the gas-phase dissociative ionization e⁻ + BCl2(OtBu) → BCl2⁺ + OtBu + 2 e⁻ | B2GP-PLYP-D3(BJ)//ωB97X-D3(BJ) (remark: not checked against measurements) | reaction threshold energy from thermochemistry at 0 K: 13.14 eV